DFT results

formula; space group; theory; density [g/cm³]; signed distance to the hull of all other phases (positive above) [meV/atom]; energy of cohesion [eV/atom]; DOS(E_F) [per eV per atom]
ScNi2; Fd-3m; DFT-r2SCAN; 6.71; -65; 4.93; 0.63